Computed values

crystal & space group & system & method & remark & result \\
\hline
hydroxylated m-ZrO$_2$($\bar{1}$11) with 4.5 bridging OH/nm² & - & reaction O-H* + MoCl5 → O-MoCl4* + HCl at a full inhibitor layer of butanethiol (bound by BuSH + OH* → C4H9S* + H2O; 3.0 per nm²), less one molecule per cell,, supercell area of 1.33 nm² & r2SCAN+rVV10 & not checked against measurements & reaction energy (from the separated reactants to the separated products) -1.01 eV \\
the reaction Ti(Cp)* → Ti(cyclo[CCHCHCHCH])* + H* on Al-terminated γ-TiAl(110) & - & - & r2SCAN+rVV10//rev-vdW-DF2 & this method puts whole depositions too far uphill; the energy of spin polarization is rev-vdW-DF2's; the slab's lower magnetic state isn't used & reaction energy (each species adsorbed separately) 0.26 eV \\
AlN (aluminum nitride) & - & N$_{Al}$, N↑ − N↓ equivalent to 0 μB at q = 0 and 1 μB at q = -1, higher-lying local minimum at q = -1 & DD-r2SCAN & - & transition level above valence band (0/-1) 3.29 eV; transition level below conduction band (0/-1) 3.36 eV \\
alpha-quartz SiO2 & P3221 & Cd on Si's site, net spin 1 μB at charge -1 and 0 μB at charge -2 & DD-r2SCAN & - & mass-weighted displacement ΔQ between the charge states (-1/-2) 5.92 amu^½ Å; largest displacement of an atom between the charge states (-1/-2) 0.45 Å \\
Si substituting for Mo at the Σ9 (114)[1-10] symmetric tilt grain boundary in bcc Mo & - & 0 K tensile test normal to the grain boundary with no lateral cell relaxation, one Si atom for every 0.21 nm² of boundary, 36-site bicrystal model measuring 4.5 Å in its narrowest direction with a boundary every 14 Å & RPBE & not checked against measurements; too small to tell from the scatter between runs & change in the ideal tensile strength from the clean boundary's -4.5 % \\
polar orthorhombic (Pca21) HfO2 with Gd on 12.5% of the cation sites and compensating vacancies on 3.12% of the O sites & - & (111) film at +2% biaxial strain, one quasi-random Hf28Gd4O62 cell & DFT-PBEsol & not checked against measurements; 4f levels left out & calculated band gap (counting any defect levels) 3.80 eV \\
Al$_{0.67}$Sc$_{0.33}$N (wurtzite), B content 8.33% of cation sites & - & (0001)-oriented film at 0% epitaxial strain, biaxial, one Al$_{28}$Sc$_{16}$B$_4$N$_{48}$ special quasirandom structure, uniform switching through the hexagonal layered (h-BN-type) phase & DFT-r2SCAN & the same calculation in r2SCAN+rVV10 missed its lab check; real films switch at far lower fields & intrinsic coercive field from the path's steepest slope (forward) 25.7 MV/cm; intrinsic coercive field from the path's steepest slope (backward) 30.3 MV/cm \\
Ga$_2$O$_3$ (amorphous) & - & Ga atom (neighbours O at 1.87, 1.89, 1.94, 1.98 and 2.17 Å; nearest metal Ga at 2.83 Å; 1.9 Å from the defect) at an O vacancy (charge +1; the missing O was bonded to 3 Ga; nearest metals Ga at 1.8 Å, Ga at 1.9 Å, Ga at 2.2 Å, Ga at 3.4 Å and Ga at 3.5 Å) & DFT-r2SCAN & not checked against measurements; a learned potential made the glass; this method's Ga and In couplings were 30 to 70% too small in two measured radicals; the isotropic part lacks core polarization; this form is never the stable one in HSE06 & isotropic ⁶⁹Ga hyperfine coupling 182 MHz; principal ⁶⁹Ga hyperfine value (smallest in size) 168 MHz; principal ⁶⁹Ga hyperfine value (middle in size) 169 MHz; principal ⁶⁹Ga hyperfine value (largest in size) 210 MHz \\
amorphous In-Ga-Zn-O (In:Ga:Zn = 4:2:3) & - & O atom (bonded to 2 In and 2 Zn; 3.20 Å from the defect) at an O vacancy (charge +2; the missing O was bonded to 2 In and 2 Zn; nearest metals In at 2.2 Å, Zn at 2.3 Å, Zn at 2.4 Å, In at 2.5 Å and In at 3.4 Å) & DFT-r2SCAN & not checked against measurements; a learned potential made the glass; without the cell's charged background, about 0.2 eV higher per unit of positive charge; with the core hole its sign may differ & initial-state O 1s binding-energy shift (relative to its element's mean in the defect-free film) -0.07 eV; initial-state O 1s binding-energy shift (relative to the same atom without the defect) 0.19 eV \\
InGaZnO$_4$ (IGZO) & P2/m & Pt$_{Ga}$, cation-ordered structure, lowest-energy configuration for each charge state & DFT-r2SCAN & the supercell may bias an open shell's anisotropy; not checked against measurements & slope of the formation energy with tensile biaxial strain in the (001) plane (charge 0) -99 meV/%; slope of the formation energy with tensile strain under uniaxial stress along [100] (charge 0) 34 meV/% \\
anatase TiO2 with 4 interstitial H and 1 Ti vacancy in 16 formula units & - & space group P$\bar{4}$, lowest-energy configuration sampled, fully relaxed at zero pressure, a ≤ b in the parent anatase frame, single domain, strain held fixed, 0 K & r2SCAN+rVV10 with PBEsol's Born charges and ε∞ & this method missed its lab check & mean static permittivity 48.4; static permittivity along a 60.6; static permittivity along b 60.6; static permittivity along c 24.1 \\
a-Al$_2$O$_3$ slab with 7.2 surface OH per nm² & - & reaction Mo(CO)6 → Mo(CO)5* + CO at a full inhibitor layer of trichloro(propyl)silane (bound by Si(nPr)Cl3 + H* → SiC3H7Cl2* + HCl; 2.7 per nm²), less one molecule per cell,, supercell area of 1.11 nm² & rev-vdW-DF2//r2SCAN+rVV10 & not checked against measurements; an unconfirmed saddle; one patch of a glass that a learned potential made; the slab has a lower form & transition-state energy (relative to the separated reactants) 0.85 eV; activation barrier (from the adsorbed state) 1.52 eV \\
gas-phase ion-pair formation e⁻ + Y(EtCp) → Y⁺ + EtCp⁻ + e⁻ & - & - & ωB97M-V//ωB97X-D3(BJ) & not checked against measurements; a ground state's spin is unsure; spin-contaminated & thermochemical threshold energy at 0 K 8.50 eV \\
CH$_2$C(O)CHC(CH$_2$)O(ads) → CH$_2$C(O)CHCO(ads) + CH$_2$(ads) on Ni(111) & - & - & optB88-vdW//rev-vdW-DF2 & the same calculation in rev-vdW-DF2 missed its lab check & activation barrier from the adsorbed reactant 1.02 eV \\
Mo (single atom) / free-standing 1L h-BN with one V_B & - & - & rev-vdW-DF2 on r2SCAN+rVV10 geometries & not checked against measurements; leaving the opening costs more & barrier to pass through the sheet from where it lands 2.09 eV \\
the gas-phase dissociative electron attachment e⁻ + ZnMe(NEtMe) → Zn(NEtMe)⁻ + CH3 & - & - & B2GP-PLYP-D3(BJ)//ωB97X-D3(BJ) & not checked against measurements & thermochemical threshold energy at 0 K 1.88 eV \\
SiC adsorbed on Ru(10-15) & - & - & rev-vdW-DF2 & this method missed its lab check & formation energy (against CH4(g), SiH4(g) and H2(g)) -0.34 eV \\
Ti–Cr pair (neutral atoms, isolated) & - & lowest electronic state found, interaction energy divided by the bare nuclear Coulomb repulsion & scalar-relativistic r2SCAN & not checked against measurements; r2SCAN's free Ti atom has a configuration that isn't the lowest in CCSD(T) & screening function (1.4 Å apart) 0.000604; screening function (1.5 Å apart) 0.000176; screening function (1.6 Å apart) -1.55e-05; screening function (1.8 Å apart) -0.000175 \\
non-crystalline Si$_3$N$_4$ with 4.3 surface NH$_2$ and 4.3 surface NH per square nanometer & - & reaction N-H* + MoOF4 → N-MoOF3* + HF, surface cell area 1.16 nm², p = 10 Pa & transition-state theory on r2SCAN+rVV10 & not checked against measurements; its edge-sharing tetrahedra may be unusually reactive; one patch of a glass that a learned potential made; the slab has a lower form; with estimated vibrations & Arrhenius activation energy of desorption of the gaseous product (250 °C) 0.47 eV; log10 of the prefactor of desorption of the gaseous product in s⁻¹ (250 °C) 14.3; log10 of the rate constant of desorption of the gaseous product in s⁻¹ (250 °C) 9.8 \\
P63mc 4H-SiC with 6.25% In occupancy of the C sublattice (3.0×10²¹ cm⁻³) & - & periodic neutral impurity centers of 3m symmetry, hexagonal site with a first shell of 4 Si, pristine r2SCAN lattice vectors, non-SOC calculation & TASK on r2SCAN geometries & not checked against measurements; another form is close in energy, and other methods may prefer it & calculated mean energy of the majority-spin In p level in the gap (above the valence band edge) 2.09 eV; calculated bottom of the majority-spin In p level in the gap (above the valence band edge) 1.40 eV; calculated top of the majority-spin In p level in the gap (above the valence band edge) 2.75 eV; filling of the majority-spin In p level in the gap 85 %; share on In of the majority-spin In p level in the gap 32 % \\
adsorbed CO on a fluorinated monoclinic HfO$_2$ ($\bar{1}$11) surface carrying 18.3 F atoms per nm² & - & non-dissociative adsorption, θ = 0.76 nm⁻² & r2SCAN+rVV10 & the surface is metastable, as it has a lower form & net Bader charge on the adsorbate 0.06 e; vacuum level shift on adsorption -0.23 eV \\
RuAl (ruthenium aluminide) & Pm$\bar{3}$m & B$_{Al}$ & LAK + defect scattering theory & not checked against measurements & residual resistivity in the dilute limit 4.62 μΩ cm per at.% \\
gas-phase reaction CH3NHCH2CH2N(CH3)CH3 → CH3N(CH3)CH2CH2NCH2 + H2 & - & - & rev-vdW-DF2//PBE0-D3(BJ) & not checked against measurements & reaction enthalpy at 298 K 85.6 kJ/mol \\
an adatom of In on free-standing monolayer 1T-SnS2 & - & - & rev-vdW-DF2 & depends on the cell's size; not checked against measurements & binding energy of the free neutral atom to the sheet (positive if bound) 2.56 eV \\
attack of aqueous F⁻, accompanied by NH$_4$⁺, on SiO$_2$ (modeled by the Si(OSiH$_3$)$_2$(OH)-OSiH$_3$ cluster) with rupture of the Si–O bond & - & extra explicit H2O: 3, etchant: 1 mol/L, preassociated, mechanism: associative & LC-ωPBE-D3(BJ)/SMD//B3LYP-D4 & this method missed its lab check & Gibbs energy of the reactant complex relative to the separated reactants (25 °C) 19.5 kJ/mol; Gibbs energy of the first transition state relative to the separated reactants (Si-F forms, 25 °C) 47.1 kJ/mol; Gibbs energy of the intermediate relative to the separated reactants (adduct, 25 °C) 31.4 kJ/mol; Gibbs energy of the second transition state relative to the separated reactants (Si-O breaks, 25 °C) 75.3 kJ/mol; Gibbs energy of the product complex relative to the separated reactants (25 °C) 30.8 kJ/mol \\
interstitial O in amorphous In-Ga-Zn oxide (In:Ga:Zn = 1:1:2) & - & charge -2, as an oxide ion, with O bonded to Ga at 1.90 Å, Zn at 1.95 Å, Zn at 2.01 Å, In at 2.26 Å & DFT-r2SCAN & a learned potential made the glass & highest harmonic wavenumber of the defect's atoms, with the host held 558 cm-1; Bader charge of that O -1.28 e \\
dimerized Si(100)-(2×1) with one terminal Si-F bond per dimer atom & - & etch step (*Si)2CF2 + HF(g) → (*Si)CHF2 + *SiF (HF breaking the C-Si back bond; once the site has reacted with 1 F2; C in place of the reacting Si atom), in-plane cell area of 1.18 nm² & r2SCAN+rVV10 & - & C-H distance at the transition state (a bond that the reaction forms) 1.44 Å; Si-F distance at the transition state (a bond that the reaction forms) 2.11 Å; H-F distance at the transition state (a bond that the reaction breaks) 1.15 Å; C-Si distance at the transition state (a bond that the reaction breaks) 2.58 Å; lower bound on the transition state's imaginary frequency 1111 cm-1 \\
amorphous In-Ga-Zn oxide (In:Ga:Zn = 10:1:1) & - & O atom (bonded to 3 In and 1 Zn at 2.02 to 2.19 Å), defect-free, quenched sample 4 & r2SCAN with semicore states & such values missed their lab check; a learned potential made the glass & quadrupole coupling C_Q of ¹⁷O -2.46 MHz \\
P–W pair (neutral atoms, isolated) & - & lowest-lying state found, central collision (b = 0), energy in the centre-of-mass frame & scalar-relativistic ωB97M-V & not checked against measurements; lacks spin-orbit coupling, which matters here & distance of closest approach (at 1 eV) 1.678 Å; distance of closest approach (at 3 eV) 1.624 Å; distance of closest approach (at 10 eV) 1.495 Å; distance of closest approach (at 30 eV) 1.301 Å; distance of closest approach (at 100 eV) 1.041 Å; distance of closest approach (at 300 eV) 0.806 Å \\
oxidative addition [Ir(Me-amd)(CO)] + NH$_3$ → [IrH(Me-amd)(NH$_2$)(CO)] in the gas phase & - & Me-amd: N,N'-dimethylacetamidinate & ωB97X-D3(BJ) & - & activation entropy at 298 K and 1 bar (from separated reactants, singlet path) -157.0 J/(mol K); zero-point contribution to the activation enthalpy (from separated reactants, singlet path) -2.9 kJ/mol \\
polar orthorhombic (Pca2_1) ZrO$_2$, Ce on 6.25% of cation sites, dopants filling adjacent cation planes in turn, planes normal to the polar phase's c axis & - & polar–spacer layer exchange pathway, uniform ferroelectric switching in a Zr$_{30}$Ce$_2$O$_{64}$ supercell at zero stress & r2SCAN+rVV10 & this method missed its lab check; real films switch at far lower fields & intrinsic coercive field from the path's steepest slope (forward) 8.2 MV/cm; intrinsic coercive field from the path's steepest slope (backward) 8.8 MV/cm \\
sinoite (disilicon dinitride oxide) & - & Pd$_{i}$ & DFT-HSE06 & a lower state may be missing; this method missed its lab check & highest stable charge 2 e; lowest stable charge -2 e \\